First-principles data

When the reaction Hf(N(CH3)2)3(NH2)(Cp)* → Hf(N(CH3)2)3Cp(NH)* + H* on Hf/N-terminated HfN(100) is calculated with RPBE//rev-vdW-DF2 (remark: this method puts whole depositions too far uphill), the ΔE of reaction with adsorbates at infinite separation is -0.98 eV. When the reaction Sn-O + HF → Sn-F + H-O of one molecule with one Sn-O bond in glassy ZnSnO3 (at one 2.05 Å bond picked for a low transition state, with the attacked Sn bonded to 6 O, and the leaving O to 3 Sn at angles of 109° and 144° to the bond) is calculated with r²SCAN+rVV10 (remark: barely checked against measurements; a learned potential made the glass; probably about 0.2 eV too low, to judge by coupled cluster on molecules; the search is unsure in glasses with a metal; the attacked bond doesn't fully break; the energy may include a settling of the glass), the TS energy (relative to the isolated molecule and bare glass) is -0.12 eV. When Rh (Fm-3m) (in uniaxial strain normal to (110), lateral lattice held) is calculated with r2SCAN meta-GGA (remark: run without spin, though a magnetic state lies lower at the highest stress; past the first instability in r2SCAN), the deformation energy ΔE at 12% strain in tension is 209.3 meV per atom, the deformation energy ΔE at 15% strain in tension is 293.9 meV per atom, the deformation energy ΔE at 18% strain in tension is 382.0 meV per atom, the deformation energy ΔE at 21% strain in tension is 471.3 meV per atom, the deformation energy ΔE at 24% strain in tension is 560.3 meV per atom and the deformation energy ΔE at 27% strain in tension is 649.3 meV per atom. When a neutral In atom on Ge's site in chlorine-terminated Ge(110) surface (1.36 nm² cell) is calculated with r²SCAN+rVV10 (remark: this method missed its lab check; includes the strain of a crowded layer), the segregation energy from the 6th layer to the outermost layer, negative when segregation is favoured is -0.38 eV, the 6th-to-2nd-layer segregation energy, negative when segregation is favoured is -0.07 eV, the E(layer 3) − E(layer 6) is -0.07 eV, the E_seg(6→4), negative = favourable is -0.06 eV and the E_seg(6→1) with the top-site Cl removed as ½ Cl2, negative if favourable is 0.93 eV. We ran HSE06 hybrid DFT on a vacant Si site near the boundary between Si2N2O and a Si(001) substrate (2.3 Å into the Si from interface 1, at a site bonded to 4 Si) (remark: one site in one model; a nearby site is lower; a lower state of another sort isn't counted; includes a wider rearrangement of the stack; not converged with the cell's size; this method missed its lab check) and found that its +2/+1 trap level above the silicon valence band edge is 0.07 eV, its trap level depth Ec − Et for the +2/+1 transition, relative to Ec of silicon is 1.06 eV, its (+2/+1) charge transition level above the a-Si2N2O VBM is 1.56 eV and its separation between the amorphous Si2N2O conduction-band edge and the +2/+1 trap level, EC − Et is 3.44 eV. We ran DD-PBE0 on HSE06 geometries on zirconium replacing aluminum neighboring boron replacing aluminum in aluminum nitride (AlN) (charge -1, spin 1, about Cs symmetry, nucleus: B with 3 N at 1.45 to 1.54 Å, part of the defect, 2.98 Å from the atom with the most spin) (remark: sensitive to the k-mesh) and found that its isotropic component of the boron-11 hyperfine interaction is 22.3 MHz, its dipolar hyperfine coupling T of ¹¹B (A∥ = a_iso + 2T) is 1.54 MHz, its CQ(¹¹B) is 3.56 MHz and its integrated spin magnetization in the atom's Voronoi volume is 0.022 electrons. When an oxygen interstitial defect neighboring phosphorus replacing silicon in β-silicon nitride (net spin 0 μB at charge +1 and 1 μB at charge 0, in a metastable form at charge +1) is calculated with DD-r²SCAN (remark: it has rearranged away from the named sites; the pair isn't bound at some charges), the donor level (0/+) above Ev is 0.73 eV and the donor level (0/+) below Ec is 6.22 eV. We ran r²SCAN ΔSCF on tin replacing gallium neighboring nitrogen replacing arsenic in gallium arsenide (GaAs) (charge -1, atom: N with 3 Ga at 1.93 to 1.94 Å, part of the defect) (remark: such values missed their lab check; one k-point can split like atoms by about 0.3 eV) and found that its N 1s binding energy minus that of nitrogen substituting for arsenic in charge state 0 is -1.68 eV, its initial-state contribution to the N 1s core-level shift relative to substitutional N on the As site in charge state 0 is -1.74 eV and its final-state contribution to the N 1s core-level shift relative to N on the As site in charge state 0 is 0.06 eV. When Au migration by the vacancy mechanism in TiTaN2 (I41/amd) (an ordered alloy, on N's site, paired with a vacancy of N) is calculated with PBEsol on r²SCAN geometries (remark: the same calculation in r2SCAN missed its lab check; diffusion in real samples may be far faster), the activation energy for diffusion including the vacancy formation energy relative to N2 is 4.84 eV. When a sulfur interstitial defect in cubic platinum (Pt) (Fm-3m) (most stable site, S next to 4 Pt, S taken from H2S with release of H2) is calculated with r2SCAN meta-GGA (remark: not checked against measurements; run without spin, though r2SCAN would give the crystal moments; the small cell strains the interstitial, raising its energy), the energy of solution ΔE_sol (ZPE not included) is 2.65 eV and the zero-point-corrected energy of solution ΔE_sol is 2.60 eV. We ran HSE06 hybrid DFT on C on Si's site with added H near the interface of nitrided SiO2 on 4H-SiC(11-20) (2.3 Å into the 4H-SiC from interface 1) (remark: one site in one model) and found that its net spin magnetic moment in charge state -1 is 0.00 Bohr magnetons. When the reactant complex of the gas-phase protolysis Cu(hfac)(cod) + HCl → Cu(cod)Cl + Hhfac (singlet; Hhfac: hexafluoroacetylacetone (enol), cod: 1,5-cyclooctadiene, hfac: hexafluoroacetylacetonate) is calculated with ωB97X-D3(BJ), the r(H–O) for the bond made in the reaction is 1.83 angstrom and the bond order (Mayer) of the H–O bond formed on going from reactants to products is 0.04. When a gallium vacancy neighboring aluminum replacing gallium in gallium nitride (GaN) (net spin 2 μB at charge -1 and 1 μB at charge -2) is calculated with HSE06 hybrid DFT (remark: such values missed their lab check), the E(q = -1, Req of q = -2) − E(q = -1, Req of q = -1) is 0.53 eV, the Huang–Rhys factor on the q = -1 potential energy surface, starting from the q = -2 structure is 12, the effective phonon energy at charge -1, -1/-2 configuration coordinate is 37 meV, the E(q = -2, Req of q = -1) − E(q = -2, Req of q = -2) is 0.59 eV, the Huang–Rhys factor on the q = -2 potential energy surface, starting from the q = -1 structure is 13 and the effective phonon energy at charge -2, -1/-2 configuration coordinate is 40 meV. When an O atom (in C5HF6O2; bonded to C) of reacted hexafluoroacetylacetone (enol) (split into C5HF6O2 (on Zn) and H (on O)) on hydroxylated hexagonal (wurtzite) ZnO(10-10) with terminal OH at 3.0, bridging OH at 3.0 and H2O at 3.0 per nm² (coverage 0.75 per nm²) is calculated with PBEsol ΔSCF on r²SCAN+rVV10 geometries (remark: its lab check passed, but had no case like this; other products may be lower), the BE(O 1s) relative to E_vac of the surface prior to adsorption (single-line experimental calibration) is 536.53 eV and the O 1s binding energy shift relative to the substrate peak is 1.48 eV. We ran HSE06 + a hydrogenic model with r²SCAN's band mass on a copper interstitial defect in cubic Zn4SeS3 (P-43m) (an ordered alloy) (remark: a lower state may be missing; less sure for a partly filled d or f shell; the host's gap may be too narrow; this method missed its lab check) and found that its donor level (0/+) above Ev is 3.00 eV and its donor level (0/+) below Ec is 0.03 eV. We ran r²SCAN on HSE06 geometries on C on O's site next to S on O's site in monoclinic HfO2 (P21/c) (charge -1, spin 1/2, on the O site with 4 Hf at a mean 2.20 Å and the O site with 3 Hf at a mean 2.08 Å, about C1 symmetry, nucleus: O with 3 Hf at 2.02 to 2.18 Å, 4.25 Å from the atom with the most spin) (remark: this charge is never the stable one; in a test radical the isotropic part was over 25% off the all-electron value) and found that its ¹⁷O Fermi contact term is -6.23 MHz and its ¹⁷O dipolar hyperfine coupling T (A∥ = a_iso + 2T) is -2.14 MHz. When the reaction B-N + HBr → B-Br + H-N of one molecule with one B-N bond in amorphous sp²-bonded BN (at one 1.48 Å bond picked as typical, with the attacked B bonded to 3 N, and the leaving N to 3 B at angles of 105° and 108° to the bond) is calculated with r²SCAN+rVV10 (remark: not checked against measurements; the glass is a bond-switching model), the ΔE(free molecule + empty glass → pre-reaction complex) is -0.02 eV. When molybdenum replacing zirconium in monoclinic zirconia (P2_1/c) (charge -1, spin 3/2, about C1 symmetry, nucleus: O with 3 Zr at 2.13 to 2.26 Å and 1 Mo at 2.22 Å, 2.22 Å from the atom with the most spin) is calculated with r²SCAN on HSE06 geometries (remark: in a test radical the isotropic part was over 25% off the all-electron value), the ¹⁷O Fermi contact term is -5.83 MHz and the ¹⁷O dipolar hyperfine coupling T (A∥ = a_iso + 2T) is 1.28 MHz. When solute Pd atoms in tetragonal tantalum (Ta) (P4_2/mnm) is calculated with optB86b-vdW on r²SCAN geometries (remark: the same calculation in r2SCAN missed its lab check), the equilibrium interstitial diffusion activation energy Q, measured from its lowest-energy site is 4.38 eV. We ran HSE06 at r²SCAN's lattice on gallium replacing silicon neighboring a carbon antisite on the silicon site in 4H-silicon carbide (4H polytype, charge -1, Cs symmetry, local vibrational mode: the highest of 4, mostly of atoms other than the defect's C, in a phonon gap) (remark: its lab check passed, but had no case like this) and found that its harmonic vibrational frequency is 710 cm⁻¹. When a single Ru adatom at an A step (with a square microfacet), with Mn in every third site of its edge, of Ru(0001) is calculated with transition-state theory on PBEsol (remark: the same calculation in r2SCAN+rVV10 missed its lab check on barriers; the added element's arrangement is assumed), the hopping rate per path for step descent at 25 °C is 0.00017 s⁻¹, the hopping rate per path for step descent at 100 °C is 0.29 s⁻¹, the hopping rate per path for step descent at 250 °C is 1500 s⁻¹ and the hopping rate per path for step descent at 400 °C is 160000 s⁻¹. We ran DD-r²SCAN on nitrogen replacing oxygen in rhombohedral perovskite lanthanum aluminate (net spin 2 μB at charge +1 and 1 μB at charge 0) (remark: one charge is never the lowest (negative U); the spin is unsure; such values missed their lab check) and found that its Eem for electron capture at q = +1 (vertical, if radiative) is 3.37 eV, its vertical defect-to-conduction-band transition energy, initial charge 0 is 5.54 eV, its classical (Franck-Condon) emission energy for radiative hole capture at charge 0 is 0.70 eV and its vertical optical ionization energy, hole to the valence band, initial charge state +1 is 2.87 eV. When the reaction Sn(NH2)* + F* + NH3(g) → Sn(NH2)2* + HF(g) at a top Sn atom (originally bonded to 6 F) on SnF4(001) (1.65 nm² cell) is calculated with HSE06-D3(BJ)//r²SCAN+rVV10 (remark: not checked against measurements), the reaction energy of ligand uptake is -0.09 eV. When one N atom captured by the C monovacancy in hexagonal vanadium aluminum carbide (V2AlC) (P6_3/mmc) (N next to 6 V, including the vacancy's formation, N taken from NH3 with release of H2, removed C referred to the pure element) is calculated with RPBE on rescaled r²SCAN geometries (remark: not checked against measurements), the energy of solution ΔE_sol (ZPE not included) is 0.12 eV and the E_sol incl. r2SCAN ZPE is -0.28 eV.